When the gas-phase dissociation SeEt2⁻ (in loosely held pieces) → SeEt + C2H5⁻ is calculated with ωB97M-V//ωB97X-D3(BJ) (remark: not checked against measurements; the ion is at best metastable), the fragmentation energy at 0 K is 2.15 eV. We ran ωB97M-V//ωB97X-D3(BJ) on the fragmentation of gaseous CHI<sub>2</sub>⁺ to CI<sub>2</sub>⁺ and a neutral H atom (remark: not checked against measurements) and found that its fragmentation energy at 0 K is 4.29 eV. We ran ωB97M-V//ωB97X-D3(BJ) on S⁻ formation from gas-phase MoOS⁻ by neutral loss of MoO (remark: not checked against measurements) and found that its fragmentation energy at 0 K is 4.94 eV. When the gas-phase dissociation BH2(SiH3)⁺ → BH(SiH3)⁺ + H is calculated with ωB97M-V//ωB97X-D3(BJ) (remark: not checked against measurements), the fragmentation energy at 0 K is 2.20 eV. We ran ωB97M-V//ωB97X-D3(BJ) on the gas-phase dissociation FeCpEt(CO)⁻ (rearranged) → FeCp(CO) + C2H5⁻ (remark: not checked against measurements; the double hybrid and the other functionals disagree) and found that its fragmentation energy at 0 K is 2.91 eV. We ran ωB97M-V//ωB97X-D3(BJ) on the unimolecular decomposition of gaseous Mo(NH<sub>3</sub>)⁻ to NH<sub>3</sub> and the atomic anion Mo⁻ (remark: not checked against measurements; the ion is at best metastable) and found that its fragmentation energy at 0 K is -0.09 eV. We ran ωB97M-V//ωB97X-D3(BJ) on the gas-phase dissociation AlH(OtBu)⁻ → AlH⁻ + OtBu (remark: not checked against measurements) and found that its fragmentation energy at 0 K is 4.49 eV. When the gas-phase dissociation ZnH(SiMe3)⁺ → ZnH + SiMe3⁺ is calculated with ωB97M-V//ωB97X-D3(BJ) (remark: not checked against measurements), the fragmentation energy at 0 K is 0.99 eV.